With HSE06 hybrid DFT, we obtain for interstitial H near the interface of Si3N4 on the polar faces of Al0.25Ga0.75N (1.2 Å into the Al0.25Ga0.75N from interface 1, the metal face, (0001), of Al0.25Ga0.75N against Si3N4, bonded to 1 N at charge +1, bonded to 2 Al + 1 Ga at charge -1) (remark: one site in one model; shallow levels aren't counted; its depth differs with its charge) an equilibrium trap charge state with the Fermi level at Ev of Al0.25Ga0.75N of 1 e and a charge state with the lowest formation energy for EF at the CBM of Al0.25Ga0.75N of -1 e. Calculations on near-interface O vacancy in Al2O3/Al0.25Ga0.75N(0001) (depth 1.1 Å in a-Al2O3 from interface 2 with the N face (000-1) of Al0.25Ga0.75N, site with 3 Al neighbours) with HSE06 hybrid DFT (remark: one site in one model; shallow levels aren't counted; a nearby site is lower; a lower state of another sort isn't counted; the defect moves or rebonds away from this site; a lower structure may be missing) yield an equilibrium trap charge state with the Fermi level at Ev of Al0.25Ga0.75N of 2 e and a charge state with the lowest formation energy for EF at the CBM of Al0.25Ga0.75N of 0.00 e.